{"compound": "V2CrFe", "space_group": "Fm-3m, #225", "method": "MACE-MPA-0 (machine-learned potential)", "polycrystalline longitudinal sound velocity [km s⁻¹]": 7.199, "isotropic aggregate VS [km s⁻¹]": 3.739, "Debye temperature ΘD from the average sound velocity [K]": 542.6}
{"compound": "TiSi3O8", "space_group": "P2/m, #10", "system": "(001) biaxial strain, ε = +1.5%", "method": "SevenNet-0 (machine-learned potential)", "V/N [Å3/atom]": 8.8}
{"compound": "FeRh4ZnCd2", "space_group": "P4/mmm", "method": "PBEsol+DMFT", "remark": "not the ground state", "computed Eg [eV]": 0.00}
{"compound": "C6N6O3", "space_group": "P2_1, #4", "system": "pressurized to 6 GPa", "method": "r2SCAN+D4", "remark": "doubtful", "effective mass of electrons [m₀]": 2.17}
{"compound": "V3WGe8", "space_group": "Immm, #71", "method": "SOGGA11", "remark": "doubtful: it includes the strain energy of another functional's geometry", "E_f [eV/atom]": -0.18}
{"compound": "Ca2Cu2CoO2S2", "space_group": "I4/mmm", "method": "DFT-HSE06", "maximum local spin moment [μB]": 0.925}
{"compound": "RuIr2Si2", "space_group": "P-3m1", "method": "DFT-HSE06", "computed Eg [eV]": 0.00}
{"compound": "CdSc2SnO6", "space_group": "R3, #146", "system": "under uniaxial strain of +1% in the [0001] direction", "method": "DFT-r2SCAN", "V/N [Å3/atom]": 12.5}